Ru₂B₃ (space group P6₃/mmc), Ga dopant on a Ru site, doped with 25% gallium by PBEsol+DMFT -> highest long-lived on-site d-electron moment in the paramagnetic (PM) phase 0.179 μ_B, highest instantaneous on-site magnetic moment of the d electrons 1.546 μ_B
CsAuTe, film, in (001) orientation,, thickness of about 14 Å, with substitution of the outermost Cs by Na by GGA-PBEsol -> conduction band minimum below the vacuum level 3.6 eV
Mn₃Rh (111) (space group Pm-3m), 6.2-Å-thick slab by PET-OMat-S (machine-learned potential) -> γ_surf 2.2 J m⁻²
orthorhombic CsO₄I (001) (space group Pnma), 7.2-Å-thick slab by HSE -> valence band maximum below the vacuum level 8.6 eV